## Sc$_{2}$MoGa$_{5}$ (I4mm), (100) facet, 12.3 Å slab
HSE06 results
calculated band gap: 0.00 eV